With DFT-r2SCAN, we obtain for a two-dimensional crystal of GeBi2Te4 an ionization potential of 5.4 eV. Calculations on a two-dimensional crystal of molybdenum oxide MoO3 (-1.2% in-plane biaxial strain) with revTPSS yield an ionization potential of 8.5 eV. With DFT-PBEsol, we obtain for a two-dimensional crystal of hafnium zirconium tin selenide HfZrSnSe6 (+3% in-plane biaxial strain) an ionization potential of 6.0 eV. With DFT-r2SCAN, we obtain for a two-dimensional crystal of tin chloride SnCl2 an ionization potential of 6.9 eV. With DFT-PBEsol, we obtain for a two-dimensional crystal of WMoS2Te2 (+2% in-plane biaxial strain) an ionization potential of 5.2 eV. Calculations on a two-dimensional crystal of magnesium tin oxide Mg3SnO4 with DFT-HSE06 (remark: doubtful) yield an ionization potential of 5.9 eV. With PW91, we obtain for a two-dimensional crystal of GaTeCl an ionization potential of 6.6 eV. With DFT-PBEsol, we obtain for a two-dimensional crystal of GeBi2SeTe3 (remark: doubtful) an ionization potential of 4.5 eV. With revPBE, we obtain for a two-dimensional crystal of BiSbSTe2 (+0.5% in-plane biaxial strain) (remark: doubtful: the k-points may have missed a band edge, or a crossing of bands) an ionization potential of 5.2 eV. With DFT-r2SCAN, we obtain for a two-dimensional crystal of HfZrAs2I2 (remark: doubtful) an ionization potential of 4.7 eV. With DFT-PBE, we obtain for a two-dimensional crystal of scandium iron chloride ScFeCl6 (+2% in-plane biaxial strain) an ionization potential of 7.4 eV. Calculations on a two-dimensional crystal of cadmium bromide CdBr2 with DFT-PBEsol yield an ionization potential of 7.2 eV.